Simulation summary

GeLi4O2S2 (space group #63) | rSCAN (remark: doubtful: it includes the strain energy of another functional's geometry) | enthalpy of mixing ΔH_mix from the Cmcm end members Li4GeO4 and Li4GeS4: 93.95 meV per atom